Simulation summary

- α-cristobalite SiO₂(101) with a single-silanol density of 4.9 nm⁻², reaction Sn-O-H* + SiCl4 → Sn-O-SiCl3* + HCl (next cycle's ligand exchange; following O-H* + SnCl4 → O-SnCl3* + HCl and then O-SnCl3* + H2O → O-SnCl2(OH)* + HCl and then O-SnCl2(OH)* + H2O → O-SnCl(OH)2* + HCl and then O-SnCl(OH)2* + H2O → O-Sn(OH)3* + HCl; the grafted Sn is bonded to one O and one OH of the surface), cell area 1.63 nm²: r2SCAN+rVV10 (remark: the starting surface has a lower form) change in zero-point energy from the adsorbed initial state to the transition state 0.00 eV, ΔZPE‡ relative to the separated reactants 0.02 eV, ZPE contribution to the adsorption energy of the intact reactant 0.01 eV, ZPE contribution to ΔE_rxn (separated products relative to separated reactants) -0.09 eV